Computed values

strontium calcium molybdenum oxide Sr2CaMoO6 (space group C2/m) by r2SCAN shifted to the HSE06 gap -> direct-transition absorption onset at α = 1 × 10⁴ cm⁻¹ 4.00 eV, calculated optical absorption onset relative to Eg 0.32 eV, direct-transition absorption onset at α = 10 × 10⁴ cm⁻¹ 4.15 eV, α_direct at λ = 589 nm 0.00 per μm, ideal solar cell efficiency for a 0.5 μm thick absorber with direct absorption only 0.1 %
C8H7N3O3 (space group Cc) by r2SCAN+rVV10 shifted to the HSE06 gap -> direct-transition absorption onset at α = 1 × 10⁴ cm⁻¹ 2.79 eV, calculated optical absorption onset relative to Eg 0.07 eV, direct-transition absorption onset at α = 10 × 10⁴ cm⁻¹ 3.01 eV, α_direct at λ = 589 nm 0.00 per μm, ideal solar cell efficiency for a 0.5 μm thick absorber with direct absorption only 7.2 %
SnRbBrF2 (space group P2_1/m) by r2SCAN+rVV10 shifted to the HSE06 gap -> direct-transition absorption onset at α = 1 × 10⁴ cm⁻¹ 3.96 eV, calculated optical absorption onset relative to Eg 0.03 eV, direct-transition absorption onset at α = 10 × 10⁴ cm⁻¹ 4.00 eV, α_direct at λ = 589 nm 0.00 per μm, ideal solar cell efficiency for a 0.5 μm thick absorber with direct absorption only 0.0 %
potassium lithium yttrium fluoride KLiYF5 (space group P2_1/c) by r2SCAN shifted to the HSE06 gap -> direct-transition absorption onset at α = 1 × 10⁴ cm⁻¹ 9.63 eV, calculated optical absorption onset relative to Eg 0.06 eV, direct-transition absorption onset at α = 10 × 10⁴ cm⁻¹ 10.41 eV, α_direct at λ = 589 nm 0.00 per μm, ideal solar cell efficiency for a 0.5 μm thick absorber with direct absorption only 0.0 %
SrGeF6 (space group R-3) by r2SCAN shifted to the HSE06 gap -> direct-transition absorption onset at α = 1 × 10⁴ cm⁻¹ 9.22 eV, calculated optical absorption onset relative to Eg 0.43 eV, direct-transition absorption onset at α = 10 × 10⁴ cm⁻¹ 9.63 eV, α_direct at λ = 589 nm 0.00 per μm, ideal solar cell efficiency for a 0.5 μm thick absorber with direct absorption only 0.0 %
rubidium yttrium vanadium bromide RbYVBr6 (space group P-31c) by r2SCAN+U+rVV10 shifted to the HSE06 gap -> direct-transition absorption onset at α = 1 × 10⁴ cm⁻¹ 4.17 eV, calculated optical absorption onset relative to Eg 0.12 eV, direct-transition absorption onset at α = 10 × 10⁴ cm⁻¹ 5.92 eV, α_direct at λ = 589 nm 0.00 per μm, ideal solar cell efficiency for a 0.5 μm thick absorber with direct absorption only 0.0 %
francium rubidium hydride Fr2Rb3H5 (space group C2/m) by r2SCAN+rVV10 shifted to the HSE06 gap -> direct-transition absorption onset at α = 1 × 10⁴ cm⁻¹ 3.47 eV, calculated optical absorption onset relative to Eg 0.05 eV, direct-transition absorption onset at α = 10 × 10⁴ cm⁻¹ 4.04 eV, α_direct at λ = 589 nm 0.00 per μm, ideal solar cell efficiency for a 0.5 μm thick absorber with direct absorption only 1.4 %
samarium molybdenum oxide Sm2Mo4O15 (space group P-1) by r2SCAN shifted to the HSE06 gap (remark: 4f levels left out) -> direct-transition absorption onset at α = 1 × 10⁴ cm⁻¹ 3.89 eV, calculated optical absorption onset relative to Eg 0.04 eV, direct-transition absorption onset at α = 10 × 10⁴ cm⁻¹ 4.83 eV, α_direct at λ = 589 nm 0.00 per μm, ideal solar cell efficiency for a 0.5 μm thick absorber with direct absorption only 0.1 %